{"formula": "SiO2", "sg": "P6322, hexagonal", "xc": "DFT-LDA", "m_e* [m0]": 0.58, "measured": "SiO2 (amorphous): electron mass 0.5 m_e (film, tunnelling effective mass, thermally grown thin oxide, Fowler-Nordheim tunnelling)"}